Computed values

PBEsol ΔSCF on r²SCAN+rVV10 geometries predicts that a surface Rh atom (bonded to 9 Rh, and to N and Al of the adsorbate; 0.2 Å above the adsorbate-free surface's top heavy atom; one of 3 alike) beside intact adsorbed Al(NMe2)3 on bare Rh(111) (coverage 1.01 per nm²) (remark: its lab check passed, but had no case like this) has a Rh 3d5/2 core-level binding energy relative to E$_F$ (calibrated against one experimental peak) of 307.11 eV and a Rh 3d5/2 relative binding energy (substrate line set to zero) of -0.11 eV.